formula	case	method	remark	result
amorphous InGaZnO4	O atom (bonded to 2 In and 2 Zn; 2.65 Å from the defect) at an O vacancy holding one H (charge -1; as H on metal; the missing O was bonded to 1 In, 2 Ga and 1 Zn; nearest metals Ga at 2.0 Å, Zn at 2.0 Å, Ga at 2.2 Å, In at 2.4 Å and Zn at 3.3 Å)	HSE06 on r2SCAN geometries	such values missed their lab check; a learned potential made the glass; it may ionize in a larger cell; metals trap two of the electrons, and in HSE06 such forms are almost never as stable as charge +1	C_Q(¹⁷O) -2.85 MHz
(101) surface of α-cristobalite SiO2 with a single-silanol density of 4.9 nm⁻²	O atom (in Cl2H2MoO2; bonded to H and Mo; one of 2 alike) of the adsorbed product of the step O-MoCl3(OH)* + H2O → O-MoCl2(OH)2* + HCl (earlier: MoCl5 binds at O-H and loses Cl as HCl, then H2O replaces the grafted group's Cl with OH, releasing HCl), surface concentration Γ = 0.61 nm⁻²	r2SCAN ΔSCF on r2SCAN+rVV10 geometries	not checked against measurements; the product may have lower forms	O 1s BE shift from O with 2 bonded H neighbors in H2O vapor -2.18 eV; initial-state O 1s chemical shift referenced to O bonded to 2 H atoms in the free H2O molecule 1.21 eV; final-state term of ΔBE(O 1s) vs. gas-phase H2O (reference O bonded to 2 H) -3.39 eV